Simulation summary

## melt-quenched amorphous hafnium silicon oxynitride (Si/(Hf+Si) = 0.34, N/(N+O) = 0.31)
r²SCAN+rVV10 results
remark: a learned potential made the glass
mass per unit volume: 7.498 g/cc
modulus of elasticity: 149 GPa
average cation coordination number: 5.38
average bond distance: 2.020 Å
energy of formation: -2.79 eV/atom

## melt-quenched amorphous Si0.95Mg0.05O1.95
r²SCAN+rVV10 results
remark: a learned potential made the glass
mass per unit volume: 2.243 g/cc
modulus of elasticity: 72.4 GPa
average cation coordination number: 4.00
average bond distance: 1.640 Å
energy of formation: -2.97 eV/atom

## melt-quenched amorphous In0.56Mg0.24Si0.2O1.48
r²SCAN+rVV10 results
remark: a learned potential made the glass
mass per unit volume: 5.295 g/cc
modulus of elasticity: 99.8 GPa
average cation coordination number: 5.10
average bond distance: 2.047 Å
energy of formation: -2.29 eV/atom

## melt-quenched amorphous Si0.57Sc0.29Al0.14O1.785
a learned potential results
density (d): 2.649 g/cc
number of atoms per unit volume: 72.37 atoms/nm³
average cation coordination number: 4.482

## melt-quenched amorphous silicon boron oxynitride (B/(Si+B) = 0.34, N/(N+O) = 0.39)
r²SCAN+rVV10 results
remark: a learned potential made the glass
mass per unit volume: 2.400 g/cc
modulus of elasticity: 107 GPa
average cation coordination number: 3.62
average bond distance: 1.602 Å
energy of formation: -2.01 eV/atom

## melt-quenched amorphous In0.35Sn0.35Al0.3O1.675
r²SCAN+rVV10 results
remark: a learned potential made the glass
mass per unit volume: 5.917 g/cc
modulus of elasticity: 127 GPa
average cation coordination number: 5.45
average bond distance: 2.037 Å
energy of formation: -2.17 eV/atom

## melt-quenched amorphous hafnium silicon oxynitride (Si/(Hf+Si) = 0.09, N/(N+O) = 0.22)
r²SCAN+rVV10 results
remark: a learned potential made the glass
mass per unit volume: 9.122 g/cc
modulus of elasticity: 147 GPa
average cation coordination number: 6.03
average bond distance: 2.097 Å
energy of formation: -3.17 eV/atom

## melt-quenched amorphous silicon aluminum boron oxynitride (Al/(Si+Al+B) = 0.16, B/(Si+Al+B) = 0.1, N/(N+O) = 0.28)
r²SCAN+rVV10 results
remark: a learned potential made the glass
mass per unit volume: 2.530 g/cc
modulus of elasticity: 111 GPa
average cation coordination number: 3.86
average bond distance: 1.664 Å
energy of formation: -2.32 eV/atom